Calculated properties

DD-r2SCAN run on ferroelectric orthorhombic HfO₂, Zr on the Hf site (Zr_Hf), in its lowest form at each charge (remark: not checked against measurements) finished: lowest principal elastic dipole moment at charge 0 (positive sign: defect expands the lattice) = 0.7 eV, intermediate eigenvalue of the elastic dipole tensor in charge state 0 (positive for lattice expansion) = 0.9 eV, elastic dipole tensor, max. principal value (q = 0, > 0 for expansion) = 1.2 eV
RPBE//rev-vdW-DF2 run on NH₂N* → NHN* + H* on Hf/N-terminated HfN(100) (remark: not checked against measurements; the program warned about an electronic state) finished: surface reaction energy ΔE, each adsorbate in its own cell = -0.67 eV
r2SCAN+rVV10 run on acetic acid adsorbed on bare θ-TaN(0001), ending in Ta, coverage 1.12 per nm², reacted: split into C2H3O (on Ta), O (on Ta) and H (on Ta), 1 C-O and 1 O-H bonds opened (remark: this method missed its lab check; the surface is metastable, as it has a lower form; other products may be lower) finished: adsorption energy of the reacted state relative to the gas-phase molecule (negative if exothermic) = -7.56 eV
r²SCAN run on Ga12 Lu4 Pd1 [Im-3m, #229], r2SCAN structure finished: specific Sharvin conductance, (001) plane = 0.258 ×10¹⁵ S/m², specific Sharvin conductance, (110) plane = 0.258 ×10¹⁵ S/m², specific Sharvin conductance, (111) plane = 0.264 ×10¹⁵ S/m²
LAK on r2SCAN geometries run on amorphous Ga-Zn oxide (Ga:Zn = 5:1), Ga atom (neighbours O at 1.81, 1.84, 1.86 and 1.87 Å; nearest metal Ga at 3.05 Å; 2.39 Å from the defect) at interstitial H (charge 0; as H on metal; nearest metals Ga at 2.0 Å, Ga at 2.4 Å, Ga at 2.9 Å, Ga at 3.0 Å and Ga at 3.0 Å) (remark: a learned potential made the glass; the isotropic part lacks core polarization; this form is never the stable one in HSE06) finished: Fermi contact term of the ⁶⁹Ga nucleus = -39.4 MHz, principal ⁶⁹Ga hyperfine coupling constant of smallest magnitude = -37.6 MHz, intermediate-magnitude principal component of the gallium-69 hyperfine interaction = -39.5 MHz, ⁶⁹Ga hyperfine tensor eigenvalue of greatest magnitude = -41.2 MHz
transition-state theory on HSE06-D3(BJ)//r2SCAN+rVV10 run on amorphous Ta₂O₅ surface with an OH density of 4.7 nm⁻², reaction O-H* + Ru(chd)(CO)3 → O-Ru(CO)3(chd·H)* (Ru(chd)(CO)3 = tricarbonyl(1,3-cyclohexadiene)ruthenium), 1.27 nm² cell, gas at 10 Pa (remark: r2SCAN+rVV10 missed its lab check on sticking probabilities; one patch of a glass that a learned potential made; the slab has a lower form; with estimated vibrations) finished: Arrhenius activation energy Ea with the adsorbed state as initial state, T = 250 °C = 1.45 eV, log10(k/s⁻¹) from the adsorbed state at 250 °C = -2.4, lg(rf / s⁻¹) per site, reverse reaction excluded, T = 250 °C = -5.2
transition-state theory on PBEsol with r2SCAN+rVV10's prefactor run on a single Rh adatom on bare GaAs(110) (remark: the same calculation in r2SCAN+rVV10 missed its lab check on barriers; it lies within the top layers, so is no ordinary adatom) finished: per-path rate constant for hopping in the direction with the second-lowest barrier at 25 °C = 1.3e-24 s⁻¹, per-path rate constant for hopping in the direction with the second-lowest barrier at 100 °C = 2.4e-17 s⁻¹, per-path rate constant for hopping in the direction with the second-lowest barrier at 250 °C = 4.6e-09 s⁻¹, per-path rate constant for hopping in the direction with the second-lowest barrier at 400 °C = 0.00018 s⁻¹
ωB97M-V//ωB97X-D3(BJ) run on the gas-phase dissociative electron attachment e⁻ + InMe2F → InMeF⁻ + CH3 (remark: not checked against measurements) finished: thermochemical threshold at 0 K = 0.79 eV
r2SCAN+rVV10 run on SiCl4 adsorbed on fluorinated bixbyite Y2O3(111), with 3.1 bridging F per nm², coverage 0.52 per nm², intact (remark: at best metastable, as a reacted form is lower in r2SCAN+rVV10) finished: shortest bond from adsorbate Cl to surface Y = 2.87 Å, shortest bond from adsorbate Si to surface O = 1.64 Å, largest Δd(Si-Cl) on adsorption = 0.281 Å
HISS run on rock salt MgO, P on the O site (P_O), net spin 1 μB at charge 0 and 0 μB at charge -1 (remark: the carrier changes its orbital on the way; such barriers missed their lab check, and real ones can be far lower) finished: electron capture barrier Eb (classical, CCD, initial charge state q = 0) = 1.76 eV, nonradiative electron capture barrier in the Marcus approximation, charge state 0 before capture = 1.81 eV, Marcus barrier for hole capture in charge state -1 = 1.51 eV
ωB97M-V/C-PCM//B3LYP-D4 run on hydrolytic cleavage of the Si–Br bond in SiH₃-Br in liquid water, 3 further explicit waters, in pure water, associative path (remark: this method missed its lab check; the change with temperature is unreliable; rough, as its top isn't a saddle) finished: decadic logarithm of the Eyring–Polanyi rate per bond in s⁻¹ at 80 °C in neat water = 8.3, decadic logarithm of the Eyring–Polanyi rate per bond in s⁻¹ at 160 °C in neat water = 8.2
PBE0-D3(BJ)//ωB97X-D3(BJ) run on gas-phase dissociative ionization e⁻ + c-C4F6 → C4F5⁺ (SMILES F[C]1C(F)=C(F)C1(F)F) + F + 2 e⁻, parent molecule: hexafluorocyclobutene finished: thermochemical threshold at 0 K = 12.90 eV